{"compound": "K2Na2Sb2F10·3H2O", "space_group": "Cmcm", "method": "DFT-r2SCAN", "O 2p orbital occupancy per atom": 5.0, "mean energy of the filled oxygen 2p states measured from the valence band edge [eV]": -3.66, "H 1s orbital occupancy per atom": 0.4, "mean energy of the filled hydrogen 1s states measured from the valence band edge [eV]": -6.96, "F 2p orbital occupancy per atom": 5.7, "mean energy of the filled fluorine 2p states measured from the valence band edge [eV]": -3.35}
{"compound": "AgTeO3", "space_group": "P2_1/m", "method": "DFT-r2SCAN", "Ag 4d orbital occupancy per atom": 9.9, "mean energy of the filled silver 4d states measured from the valence band edge [eV]": -1.78, "Te 5s orbital occupancy per atom": 1.1, "mean energy of the filled tellurium 5s states measured from the valence band edge [eV]": -9.57, "Te 5p orbital occupancy per atom": 1.6, "mean energy of the filled tellurium 5p states measured from the valence band edge [eV]": -5.79}